Calculated properties

According to RPBE, ZrMoN2 (space group P-6m2, #187) has a DOS within ~0.2 eV of E_F of 0.528 states/eV per atom.
At the GGA-PBE level, 3R-NbS2 (space group R3m) shows a DOS within ~0.2 eV of E_F of 0.850 states/eV per atom and a mean Fermi speed of 2.534 10⁵ m/s.
According to GGA-PBE, NiAg2In (space group P3m1, #156) (at a pressure of 2 GPa) has a DOS within ~0.2 eV of E_F of 0.520 states/eV per atom and a mean Fermi speed of 5.571 10⁵ m/s.
According to GGA-PBE, Sr2PbSnO6 (space group P4/mmm, #123) (lattice parameters set to Ba2PbSnO6 values) (remark: doubtful) has a DOS within ~0.2 eV of E_F of 0.115 states/eV per atom.
At the GGA-PBEsol level, TiMo (space group Pm-3m, #221) (lattice parameters set to WMo values) shows a DOS within ~0.2 eV of E_F of 1.706 states/eV per atom and a mean Fermi speed of 4.239 10⁵ m/s.
At the GGA-PBEsol level, NaLaRu2O6 (space group Amm2, #38) ((001) in-plane biaxial strain of +3%, no out-of-plane cell relaxation) shows a DOS within ~0.2 eV of E_F of 0.623 states/eV per atom, a spin polarisation near the Fermi level of -4.50 % and a maximum site-projected spin moment of 0.362 μB.
According to WC, Cu2NiIn (space group F-43m, #216) has a DOS within ~0.2 eV of E_F of 0.416 states/eV per atom and a mean Fermi speed of 8.280 10⁵ m/s.
At the DFT-LDA level, a two-dimensional crystal of Ge4S4Te3Se shows a DOS within ~0.2 eV of E_F of 0.471 states/eV per atom.
According to GGA-PBEsol, Ag3Cu3SnSb (space group Pmm2, #25) (at a pressure of 16 GPa) has a DOS within ~0.2 eV of E_F of 0.208 states/eV per atom.
At the r²SCAN+D3(BJ)-ATM level, δ′-LiAl3 (space group Pm-3m, #221) shows a DOS within ~0.2 eV of E_F of 0.290 states/eV per atom and a mean Fermi speed of 12.53 10⁵ m/s.
According to r²SCAN, MoNiSi2 (space group P2_1, #4) has a DOS within ~0.2 eV of E_F of 0.354 states/eV per atom.
According to GGA-PBEsol, BiTiO3 (space group Pm-3m, #221) (at a pressure of 2 GPa) has a DOS within ~0.2 eV of E_F of 0.446 states/eV per atom.
According to GGA-PBE, MgAl (space group P-6m2, #187) (remark: doubtful: the k-mesh, or the interpolation on it, may be too coarse) has a DOS within ~0.2 eV of E_F of 0.465 states/eV per atom and a mean Fermi speed of 11.23 10⁵ m/s.
According to r²SCAN+rVV10, Hf2ZrCN2 (space group Imm2) has a DOS within ~0.2 eV of E_F of 0.253 states/eV per atom.
According to DFT-LDA, NiAs-type MoN has a DOS within ~0.2 eV of E_F of 0.769 states/eV per atom.
According to WC, RuNi (space group Cmmm, #65) has a DOS within ~0.2 eV of E_F of 1.843 states/eV per atom, a mean Fermi speed of 2.763 10⁵ m/s and a maximum site-projected spin moment of 0.000 μB.